According to rev-vdW-DF2 + harmonic transition-state theory, O penetration into Rh(111) (O coverage 10.6 nm⁻² (6 per cell), least strongly bound atom, lowest-energy subsurface site at depth ≤ 2.15 Å → lowest-energy site at depth 2.15–4.3 Å, others stay on the surface) (remark: not checked against measurements) has a base-10 logarithm of the rate constant in s⁻¹ at 200 °C of -8.6, a base-10 logarithm of the rate constant in s⁻¹ at 300 °C of -4.8 and a base-10 logarithm of the rate constant in s⁻¹ at 400 °C of -2.2.
According to BEEF-vdW + harmonic transition-state theory on rescaled rev-vdW-DF2 geometries and vibrations, H penetration into Cu(110) (1.8 H/nm², most stable surface site → most stable subsurface site within the top 2.15 Å, no tunneling correction) has a base-10 logarithm of the rate constant in s⁻¹ at 200 °C of 3.7, a base-10 logarithm of the rate constant in s⁻¹ at 300 °C of 5.3 and a base-10 logarithm of the rate constant in s⁻¹ at 400 °C of 6.4.
According to RPBE + harmonic transition-state theory on rescaled rev-vdW-DF2 geometries and vibrations, H out-diffusion at the Nb(110) surface (1.6 H/nm², most stable site at depth 2.15–4.3 Å → most stable subsurface site at depth ≤ 2.15 Å, no tunneling correction) has a base-10 logarithm of the rate constant in s⁻¹ at 200 °C of 9.9, a base-10 logarithm of the rate constant in s⁻¹ at 300 °C of 10.5 and a base-10 logarithm of the rate constant in s⁻¹ at 400 °C of 10.9.
At the BEEF-vdW + harmonic transition-state theory on rescaled rev-vdW-DF2 geometries and vibrations level, near-surface diffusion of O deeper into Al/Sc-terminated Al<sub>3</sub>Sc(111) (O coverage 10.3 nm⁻² (9 per cell), least strongly bound atom, lowest-energy adsorption site → lowest-energy subsurface site (depth ≤ 2.15 Å), others stay on the surface) (remark: not checked against measurements; the layer reconstructs the surface, and other reconstructions may be lower) shows a base-10 logarithm of the rate constant in s⁻¹ at 200 °C of -2.6, a base-10 logarithm of the rate constant in s⁻¹ at 300 °C of 0.1 and a base-10 logarithm of the rate constant in s⁻¹ at 400 °C of 2.0.
At the transition-state theory on r²SCAN+rVV10 level, the reaction B-C + H2 → B-H + H-C of one molecule with one B-C bond in a-SiBCN (8 at.% H, Si<sub>28</sub>B<sub>24</sub>N<sub>54</sub>C<sub>8</sub>H<sub>10</sub> supercell) (at one 1.72 Å B–C bond selected for a low transition-state energy, attacked B coordinated by 1 N and 2 C, leaving C by 4 B at 87°, 109° and 119° to that bond) (remark: not checked against measurements; the glass is a bond-switching model; other bonds change too; this glass's gap and easiest reactions may be those of defects; may be several orders of magnitude too high; no tunnelling or back reaction) shows a log₁₀ k (k in s⁻¹, from the reactant complex, 25 °C) of -1.6 and a common logarithm of the rate per bond in s⁻¹ at sorption equilibrium with 1 bar of gas at 25 °C of -3.0.
At the RPBE + harmonic transition-state theory on rescaled rev-vdW-DF2 geometries and vibrations level, O out-diffusion at the Ru(0001) surface (1.7 at./nm² of O, subsurface-to-surface migration between the most stable sites, starting depth up to 2.15 Å) shows a base-10 logarithm of the rate constant in s⁻¹ at 200 °C of 9.0, a base-10 logarithm of the rate constant in s⁻¹ at 300 °C of 9.7 and a base-10 logarithm of the rate constant in s⁻¹ at 400 °C of 10.2.
At the transition-state theory on PBE0-D3(BJ)//ωB97M-V with Lindemann falloff level, the gas-phase reaction SiClI3 → SiClI + I2 (remark: the same calculation in ωB97M-V missed its lab check on main-group rates; the saddle lies below the separated products) shows a log10 of the pressure-dependent rate constant in s⁻¹ at 300 °C and 100 Pa of N<sub>2</sub> of -12.1.
At the transition-state theory on r²SCAN+rVV10 level, the reaction Si-O + HCl → Si-Cl + H-O of one molecule with one Si-O bond in non-crystalline silicon oxycarbide containing 9 atom % C but no H (simulation cell Si<sub>42</sub>C<sub>10</sub>O<sub>64</sub>) (attack at the Si of one SiO3C1 unit, 1.7 Å bond picked for low saddle-point energy, leaving O shared by 2 Si with a bridging angle of 125°) (remark: not checked against measurements; the glass is a bond-switching model; may be several orders of magnitude too high; no tunnelling or back reaction) shows a log₁₀ k (k in s⁻¹, from the reactant complex, 25 °C) of -1.7 and a common logarithm of the rate per bond in s⁻¹ at sorption equilibrium with 1 bar of gas at 25 °C of -1.8.
At the rev-vdW-DF2 + harmonic transition-state theory level, H diffusion into the stepped Mo(321) surface (the most weakly bound atom of an adsorbed layer of 14.4 H atoms/nm² (8 per cell), with the others left on the surface, from its most stable site up to 2.15 Å deep to that 2.15 to 4.3 Å deep, no tunneling) (remark: not checked against measurements) shows a base-10 logarithm of the rate constant in s⁻¹ at 200 °C of 8.2, a base-10 logarithm of the rate constant in s⁻¹ at 300 °C of 9.1 and a base-10 logarithm of the rate constant in s⁻¹ at 400 °C of 9.7.
At the transition-state theory on CCSD(T)//PBE0-D3(BJ) with Lindemann falloff level, the gas-phase reaction Al(C2H5)3 → AlH(C2H5)2 + C2H4 (remark: the same calculation in ωB97M-V missed its lab check on main-group rates) shows a log10 of the pressure-dependent rate constant in s⁻¹ at 300 °C and 100 Pa of N<sub>2</sub> of 0.8.
At the transition-state theory on ωB97M(2)//PBE0-D3(BJ) with Lindemann falloff level, the gas-phase reaction CH3CH(OH)CH2NCH2 → CH2CHCH2NCH2 + H2O (remark: the same calculation in ωB97M-V missed its lab check on main-group rates) shows a log10 of the pressure-dependent rate constant in s⁻¹ at 300 °C and 100 Pa of N<sub>2</sub> of -11.9.
At the BEEF-vdW + harmonic transition-state theory on rescaled rev-vdW-DF2 geometries and vibrations level, inward diffusion of O at the Si-terminated CoSi2(111) surface (2.0 O atoms/nm², from its most stable site on the surface to that up to 2.58 Å deep) (remark: not checked against measurements; the thin clean slab is slightly more stable with its upper planes slid) shows a base-10 logarithm of the rate constant in s⁻¹ at 200 °C of -9.9, a base-10 logarithm of the rate constant in s⁻¹ at 300 °C of -6.0 and a base-10 logarithm of the rate constant in s⁻¹ at 400 °C of -3.2.
According to r²SCAN+rVV10 + harmonic transition-state theory on rescaled rev-vdW-DF2 geometries and vibrations, outward migration of atomic hydrogen at the silicon-terminated (011) surface of PtSi (axes b < a < c, 1.3 H atoms/nm², from its most stable site 2.37 to 4.73 Å deep to that up to 2.37 Å deep, no tunneling) (remark: not checked against measurements; a lower route may have been missed) has a base-10 logarithm of the rate constant in s⁻¹ at 200 °C of 9.4, a base-10 logarithm of the rate constant in s⁻¹ at 300 °C of 10.0 and a base-10 logarithm of the rate constant in s⁻¹ at 400 °C of 10.4.
According to transition-state theory on r²SCAN-D4//PBE0-D3(BJ) with Lindemann falloff, the gas-phase reaction Al(CH3CH(CH2)CH3)2Cp → AlH(CH3CH(CH2)CH3)Cp + CH3C(CH2)CH3 (remark: the same calculation in ωB97M-V missed its lab check on main-group rates) has a log10 of the pressure-dependent rate constant in s⁻¹ at 300 °C and 100 Pa of N<sub>2</sub> of 2.4.
According to transition-state theory on r²SCAN+rVV10, the reaction Ge-S + H2O → Ge-OH + H-S of one molecule with one Ge-S bond in vitreous GeS<sub>2</sub> (local geometry of one site selected for a low transition state: Ge–S 2.15 Å, Ge–S–Ge 105°, 3 S nearest neighbours at the attacked Ge, 2 Ge at the leaving S) (remark: not checked against measurements; a learned potential made the glass; may be several orders of magnitude too high; the attacked bond doesn't fully break; no tunnelling or back reaction) has a log₁₀ k (k in s⁻¹, from the reactant complex, 25 °C) of -4.8 and a common logarithm of the rate per bond in s⁻¹ at sorption equilibrium with 1 bar of gas at 25 °C of -4.8.
At the RPBE + harmonic transition-state theory on rescaled rev-vdW-DF2 geometries and vibrations level, outward diffusion of H at the Ru/Si-terminated CsCl-type RuSi(110) surface (H_sub → H_ads without quantum tunneling, 1.4 atoms nm⁻², minimum-energy sites, subsurface site taken within the first 2.15 Å) (remark: not checked against measurements) shows a base-10 logarithm of the rate constant in s⁻¹ at 200 °C of 13.0, a base-10 logarithm of the rate constant in s⁻¹ at 300 °C of 13.1 and a base-10 logarithm of the rate constant in s⁻¹ at 400 °C of 13.1.